Simulation summary

Q: What does r2SCAN+rVV10 give for a shorted capacitor of tetragonal (P4mm) PbZr0.5Ti0.5O3 (001) between Ru(0001) electrodes (11 cation planes thick, ending in (Zr,Ti)O2, ordered alloy, hcp Ru strained to fit the film, abrupt single-domain model) (remark: not checked against measurements)?
A: The Ez in the film (+z along the out-of-plane polarization) is -1.4 MV/cm.